N2H4* dissociating to NH2NH* + H* on Ru(0001) at 1.9 chd/nm², 1.59 nm² cell, chd: 1,3-cyclohexadiene by rev-vdW-DF2 (remark: this method missed its lab check on clean surfaces' barriers; the clean surface's cell may differ in width) -> change in transition-state energy from the clean surface, with both energies relative to the gas 0.37 eV